Calculations on cubic AgBaLaTeO6 (space group F-43m) with PBE+D3(BJ) (remark: doubtful) yield a directional harmonic mean hole mass ⟨1/m_h*⟩⁻¹ of 0.752 m₀.
Calculations on cubic Sr3PCl3 (space group Pm-3m) with PBE yield a directional harmonic mean hole mass ⟨1/m_h*⟩⁻¹ of 0.412 m₀.
Calculations on orthorhombic LiCuHgI4 (space group P222) with PBEsol yield a directional harmonic mean hole mass ⟨1/m_h*⟩⁻¹ of 0.632 m₀, a Hill-averaged shear modulus G_H of 7.68 GPa and a Young's modulus E in the Hill approximation of 20.70 GPa.
Calculations on trigonal B2NP (space group P3m1) with RPBE yield a directional harmonic mean hole mass ⟨1/m_h*⟩⁻¹ of 0.332 m₀, a Hill-averaged shear modulus G_H of 181.1 GPa, a Young's modulus E in the Hill approximation of 419.1 GPa, an elastic stiffness coefficient c11 of 426.6 GPa and an elastic stiffness coefficient c12 of 87.89 GPa.
With r²SCAN, we obtain for LaZrNO2 (space group Pmma) (remark: doubtful) a directional harmonic mean hole mass ⟨1/m_h*⟩⁻¹ of 0.661 m₀.
With revPBE+D3(BJ), we obtain for Al4Se3S (space group P3m1) a directional harmonic mean hole mass ⟨1/m_h*⟩⁻¹ of 0.476 m₀.
Calculations on trigonal Al3PAs2 (space group P3m1) with WC yield a directional harmonic mean hole mass ⟨1/m_h*⟩⁻¹ of 0.267 m₀, a Hill-averaged shear modulus G_H of 41.44 GPa, a Young's modulus E in the Hill approximation of 105.5 GPa, an elastic stiffness coefficient c11 of 140.6 GPa and an elastic stiffness coefficient c12 of 49.90 GPa.
With PBEsol+U, we obtain for GeSn3O8 (space group P2/m) a directional harmonic mean hole mass ⟨1/m_h*⟩⁻¹ of 1.409 m₀.